DFT results

compound & symmetry & system & theory & remark & result \\
\hline
ReO3-type AlF3 & - & -1% biaxial strain in the (001) plane & r2SCAN meta-GGA & - & ΔE vs. the undeformed cell 3.284 meV/atom; average in-plane stress (tensile positive) -3.859 GPa \\
AlInSc3N5 & Imm2 & +1.5% biaxial strain in the (001) plane & PET-OMat-S (machine-learned potential) & - & ΔE vs. the undeformed cell 6.760 meV/atom; average in-plane stress (tensile positive) 6.225 GPa \\
hexagonal Gd2O3 & P-3m1 & -3% uniaxial strain along [1-100] & SevenNet-0 (machine-learned potential) & - & ΔE vs. the undeformed cell 3.972 meV/atom; uniaxial stress σ (positive in tension) -3.056 GPa \\
Ta2CN & P3m1 & -2% biaxial strain in the (0001) plane & MACE-MPA-0 (machine-learned potential) & - & ΔE vs. the undeformed cell 7.839 meV/atom; average in-plane stress (tensile positive) -5.053 GPa \\
Ni2Fe3 & P4/mmm & -1% biaxial strain in the (001) plane & PET-OMat-S (machine-learned potential) & - & ΔE vs. the undeformed cell 1.678 meV/atom; average in-plane stress (tensile positive) -2.455 GPa \\
Zn5S2Se2Te & R3m & +1.6% biaxial strain in the (0001) plane & PET-OMat-S (machine-learned potential) & - & ΔE vs. the undeformed cell 4.167 meV/atom; average in-plane stress (tensile positive) 1.733 GPa \\
Na2LiSbO4 & P-6m2 & +1% biaxial strain in the (0001) plane & DFT (PBEsol) & - & ΔE vs. the undeformed cell 1.274 meV/atom; average in-plane stress (tensile positive) 1.742 GPa \\
Mo6GaAs & Pm-3 & +1% biaxial strain in the (001) plane & DFT (PBE) & - & ΔE vs. the undeformed cell 3.937 meV/atom; average in-plane stress (tensile positive) 4.336 GPa \\
NbTaN2 & P-6 & -2.4% biaxial strain in the (0001) plane & DFT (PBE) & doubtful & ΔE vs. the undeformed cell 26.96 meV/atom \\
w-BN & P63mc & -1% uniaxial strain along [1-100] & GFN1-xTB (tight binding) & - & ΔE vs. the undeformed cell 1.628 meV/atom; uniaxial stress σ (positive in tension) -8.868 GPa \\
CdZnSSe & Pmc21 & -1.2% uniaxial strain along [010] & Stillinger-Weber (force field) & - & ΔE vs. the undeformed cell 1.039 meV/atom; uniaxial stress σ (positive in tension) -1.160 GPa \\
MoZrS4 & P-6m2 & -2.4% biaxial strain in the (0001) plane & PBE+D3(BJ) & - & ΔE vs. the undeformed cell 16.37 meV/atom; average in-plane stress (tensile positive) -5.885 GPa \\
TiCoCuAl & P4mm & +1.6% biaxial strain in the (001) plane, other dimensions held & PET-OMat-S (machine-learned potential) & - & ΔE vs. the undeformed cell 5.632 meV/atom; average in-plane stress (tensile positive) 4.131 GPa \\
Hf2ZrBa3O9 & P4/mmm & -0.5% biaxial strain in the (001) plane & PET-OMat-S (machine-learned potential) & - & ΔE vs. the undeformed cell 0.795 meV/atom; average in-plane stress (tensile positive) -1.729 GPa \\
CuPt-ordered In2PAs & R3m & -0.5% uniaxial strain along [0001] & r2SCAN meta-GGA & - & ΔE vs. the undeformed cell 0.231 meV/atom; uniaxial stress σ (positive in tension) -0.524 GPa \\
Zn4CdS5 & R3m & +1.2% biaxial strain in the (0001) plane & DFT (PBEsol) & - & ΔE vs. the undeformed cell 2.176 meV/atom; average in-plane stress (tensile positive) 1.602 GPa \\